Computed values

Q: What does TM give for I_Se in trigonal Y3Sb2Se in P-3m1, #164 (1 in 4) (remark: doubtful: it includes the strain energy of another functional's geometry)?
A: The substitution energy is 1.97 eV.

Task: estimate the PET-OMat-S (machine-learned potential) result for In_Ge in inverse Heusler Mn2CoGe in F-43m, #216 (1 in 8).
Answer: substitution energy 1.69 eV

Q: What does DFT-PBEsol give for Si_Ge in tetragonal SrMgIrGe2 in I-4m2, #119 (1 in 10)?
A: The substitution energy is -0.10 eV.

Q: What does r2SCAN+SOC give for Ge_Ga in cubic Co3GaC in Pm-3m, #221 (1 in 7) (remark: doubtful: it includes the strain energy of another functional's geometry)?
A: The substitution energy is 0.70 eV.

Task: estimate the DFT (LDA) result for Be_Pt in 1T-PtSe2 in P-3m1, #164 (1 in 9) (remark: doubtful: it includes the strain energy of another functional's geometry).
Answer: substitution energy 0.29 eV

Task: estimate the r2SCAN+rVV10 result for W_Mn in a sheet of MgMn2O8 (1 in 6) (remark: doubtful: it includes the strain energy of another functional's geometry).
Answer: substitution energy -2.05 eV

Q: What does hybrid DFT (HSE06) give for Bi_Te in tetragonal UAsTe in P4/nmm, #129 (1 in 8) (remark: doubtful: it includes the strain energy of another functional's geometry)?
A: The substitution energy is 1.39 eV.

Task: estimate the r2SCAN+SOC result for Nb substituting for Zr in ZrIrPt2 in P4/mmm (1 in 8).
Answer: substitution energy 1.27 eV

Q: What does optB86b-vdW give for W_Si in MgSiO3 ilmenite (1 in 8) (remark: doubtful: it includes the strain energy of another functional's geometry)?
A: The substitution energy is 5.01 eV.

Task: estimate the DFT (r2SCAN) result for S_O (next to 1 Nb) in orthorhombic Li2TaNbO6 in Pmm2, #25 (1 in 18).
Answer: substitution energy 3.24 eV

Task: estimate the MACE-MPA-0 (machine-learned potential) result for In_Pd in L12 FePd3 (1 in 24).
Answer: substitution energy -0.60 eV

Task: estimate the BLYP result for Mn_Ru in tetragonal RuRhPt2Al4 in P4mm, #99 (1 in 4) (remark: doubtful: it includes the strain energy of another functional's geometry).
Answer: substitution energy 1.30 eV

Task: estimate the MACE-MPA-0 (machine-learned potential) result for Ru_Mg (site 1 of 2) in trigonal Mg2SiO4 in P-3m1, #164 (1 in 8).
Answer: substitution energy 6.56 eV

Q: What does DFT-PBEsol give for Sn_Bi in orthorhombic RbKAuBi in Ama2, #40 (1 in 8)?
A: The substitution energy is 0.69 eV.

Task: estimate the DFT-PBEsol result for Sb_P (site 3 of 3) in triclinic In5AlP3As3 in P1, #1 (1 in 6).
Answer: substitution energy 0.71 eV

Q: What does MACE-MPA-0 (machine-learned potential) give for Ge_Sb (site 4 of 4) in rhombohedral In5Al3As4Sb4 in R3m, #160 (1 in 12)?
A: The substitution energy is 0.55 eV.

Q: What does DFT-PBEsol give for Au_Ti in cubic Ti3Pt in Pm-3n, #223 (1 in 24)?
A: The substitution energy is -0.19 eV.

Q: What does DFT (LDA) give for Mo substituting for Ta in Tl3TaS4 in I-43m (1 in 4) (remark: doubtful: it includes the strain energy of another functional's geometry)?
A: The substitution energy is 2.09 eV.

Task: estimate the PET-OMat-S (machine-learned potential) result for Cd_In in tetragonal InSn3 in I4/mmm, #139 (1 in 9).
Answer: substitution energy 0.05 eV

Q: What does PET-OMat-S (machine-learned potential) give for P substituting for Se (site 2 of 4) in TaMo4S6Se4 in Cm (1 in 8) (remark: doubtful: it includes the strain energy of another functional's geometry)?
A: The substitution energy is 1.09 eV.

Q: What does hybrid DFT (HSE06) give for Li_Mg in tetragonal MgCuIn4 in I4/mcm, #140 (1 in 4)?
A: The substitution energy is -0.43 eV.

Task: estimate the MACE-MPA-0 (machine-learned potential) result for Al_In in tetragonal HfPd2In in P4/mmm, #123 (under +1.6% of biaxial strain in the (001) plane (on the ordered crystal's own axes), 1 in 8).
Answer: substitution energy -0.08 eV

Task: estimate the SCAN+rVV10 result for Ag_Nb in β-Nb2C (1 in 18) (remark: doubtful: it includes the strain energy of another functional's geometry).
Answer: substitution energy 3.44 eV

Q: What does hybrid DFT (HSE06) give for Zr_W in tetragonal TaWMo3 in I4mm, #107 (1 in 5)?
A: The substitution energy is 0.22 eV.

Task: estimate the PET-OMat-S (machine-learned potential) result for Se_Te in tetragonal Pd7GaAs2Te2 in I4/mmm, #139 (1 in 4).
Answer: substitution energy 0.28 eV

Q: What does DFT (r2SCAN) give for Hf substituting for Zr in Sc4ZrRh5 in P4/mmm (1 in 4)?
A: The substitution energy is -0.24 eV.

Task: estimate the TM result for W substituting for Sc in Sc2NbSi2 in P4/mbm (1 in 12) (remark: doubtful: it includes the strain energy of another functional's geometry).
Answer: substitution energy 0.80 eV

Q: What does DFT-PBEsol give for Si_Ge in hexagonal Zr5Ge3 in P6_3/mcm, #193 (1 in 12)?
A: The substitution energy is -0.03 eV.

Task: estimate the hybrid DFT (HSE06) result for Li_Ga (14-fold site) in cubic ScCoGa3 in Pm-3m, #221 (1 in 18).
Answer: substitution energy -0.18 eV

Q: What does DFT (LDA) give for Cr_Ag (site 1 of 2) in orthorhombic Ag3PS4 in Pmn2_1, #31 (1 in 12) (remark: doubtful: it includes the strain energy of another functional's geometry)?
A: The substitution energy is 0.81 eV.

Task: estimate the TM result for Se substituting for Te in Hf6NiTe2 in P31m (1 in 6) (remark: doubtful: it includes the strain energy of another functional's geometry).
Answer: substitution energy -0.44 eV

Q: What does r2SCAN+D3(BJ)-ATM give for Au substituting for B in AgBC4N4 in P-43m (1 in 4) (remark: doubtful: it includes the strain energy of another functional's geometry)?
A: The substitution energy is 3.34 eV.